First-principles data

r2SCAN meta-GGA predicts that a (1 0 1)-oriented surface of GeAs (C2/m) (remark: may be polar) has a surface energy γ of 0.1 J/m2.
r2SCAN meta-GGA predicts that a (1 3 0)-oriented surface of Tb15P14 (I4/m) has a surface energy γ of 0.8 J/m2.
r2SCAN meta-GGA predicts that a (02-21)-oriented surface of Zr2VAl3 (R-3m) has a surface energy γ of 1.9 J/m2.
r2SCAN meta-GGA predicts that the (001) surface of Rb3Ag2H4I4F5 (P-42m) has a surface energy γ of 0.2 J/m2.
r2SCAN+rVV10 gives a (0001)-oriented surface of ZnGaAsTe (P-3m1) a surface energy γ of 0.1 J/m2.
r2SCAN meta-GGA predicts that a (0001)-oriented surface of NaLiTlMgSbSe4 (R3m) has a surface energy γ of 0.2 J/m2.
r2SCAN meta-GGA predicts that a (0 1 1)-oriented surface of Fe3CoB8 (Pm) has a surface energy γ of 2.2 J/m2.
r2SCAN meta-GGA predicts that the (331) surface of TbCu4Ag (F-43m) has a surface energy γ of 1.6 J/m2.
r2SCAN meta-GGA gives the (0001) surface of Ru3IrGaGe3 (R3) a surface energy γ of 1.9 J/m2.
r2SCAN+rVV10 predicts that the (110) surface of PdSiB2O6 (I-42d) has a surface energy γ of 0.8 J/m2.
r2SCAN+U gives the (11-20) surface of La2FeAlO6 (R-3) a surface energy γ of 1.2 J/m2.
r2SCAN meta-GGA predicts that a (1 0 0)-oriented surface of Nb4N5 (I4/m) has a surface energy γ of 1.8 J/m2.
r2SCAN+rVV10 predicts that the (150) surface of Ge2Ta2O7 (Cmc21) has a surface energy γ of 0.8 J/m2.
r2SCAN meta-GGA gives a (0 1 0)-oriented surface of BiAs2P7 (P21/c) a surface energy γ of 0.0 J/m2.
r2SCAN meta-GGA gives a (1 0 0)-oriented surface of Ag2Nb3AsS6 (Amm2) a surface energy γ of 0.3 J/m2.
r2SCAN+rVV10 predicts that the (13-3) surface of GdBi6Ge5SbTe14 (Cm) (remark: perhaps lowered by a distortion) has a surface energy γ of 0.4 J/m2.